{"formula": "CdI2-type MgI2", "sg": "P-3m1", "case": "2D form, 1 layer", "xc": "PBE+D3(BJ)", "ionization potential (IP) [eV]": 6.34}
{"formula": "AgIn", "sg": "P-6m2", "xc": "PW91", "DOS near EF (about ±0.4 eV) [states/eV per atom]": 0.319}